DFT results

compound; symmetry; system; method; remark; result
Ba6Os2N6O; R-3; -; r²SCAN; -; theoretical band gap 0.00 eV
Al5AsTe4; Immm; -; PBEsol; -; volume 22.9 Å³ per atom
Ba4Au3; -; (10-11)-cut slab, about 9 Å thick, with Sr for the outermost Ba; HSE06; -; density of states within about 0.2 eV of the Fermi level 0.829 states/eV per atom
Ag2CdP2S6; C2/c, monoclinic; freestanding sheet, 2 layers; r²SCAN+D3(BJ); -; electron effective mass 0.21 electron masses
Cs2CdGeTe4; I-42m; -; r²SCAN; -; hole mass (harmonic mean over directions) 0.575 m_e
MnFe2PtNi2; P4mm, tetragonal; -; PET-OMat-S (machine-learned potential); not the ground state; "shear modulus (Hill average) 72.35 GPa; Young's modulus (Hill average) 189.9 GPa; elastic constant C11 274.4 GPa; elastic constant C12 51.05 GPa; elastic constant C13 162.2 GPa; elastic constant C33 270.3 GPa"
Cd4Zn4SSe7; P3m1; -; r²SCAN; -; "lattice constant a 4.126 Å; lattice constant c 27.44 Å"
Y4Rh3Au; P4/mmm, tetragonal; Lu substitutional on Y (13-fold site), 1 in 16; HSE06; doubtful: it includes the strain energy of another functional's geometry; substitution energy -0.09 eV
SrRuCuO5; C2/c, monoclinic; -; optB88-vdW; -; density of states within about 0.4 eV of the Fermi level 0.676 states/eV per atom
ordered Hf0.75Ti0.25TaSi; Amm2, orthorhombic; -; SG4; -; "density of states within about 0.4 eV of the Fermi level 0.500 states/eV per atom; energy of mixing from TiTaSi and HfTaSi in the I4/mmm structure 8.943 meV/atom"
Mg3Rh2NiIn3; P-62m, hexagonal; -; r²SCAN; -; "lattice constant a 7.575 Å; lattice constant c 3.148 Å; density 7.237 g/cm³; mean distance to the nearest neighbour 2.722 Å; shortest distance between two atoms 2.630 Å"
ordered InP0.5As0.5; Pmm2, orthorhombic; neutral vacancy on the P sublattice (site 2 of 3), 32-atom cell; r²SCAN; doubtful: the moment doesn't fit the electron count, so bands are partly filled on this k-mesh; "net spin moment of the cell 0.778 μB; largest spin moment on one atom 0.103 μB"
ScAu8Ag2; C2/m, monoclinic; (1 0 0)-oriented surface, 7.1 Å film; HSE06; doubtful: it includes the strain energy of another functional's geometry; surface energy 0.96 J/m²
CsGaBiH; P3m1, trigonal; neutral native H interstitial, 36-atom cell; r²SCAN+D4; doubtful; "net spin moment of the cell 0.250 μB; largest spin moment on one atom 0.053 μB"
Fe5WSi4; -; (110) film, about 8 Å thick (on the ordered crystal's own axes), with Co for the outermost Fe; HSE06; -; density of states within about 0.2 eV of the Fermi level 0.292 states/eV per atom
Ag5Cu3; C2/m; -; r²SCAN; -; volume 15.1 Å³ per atom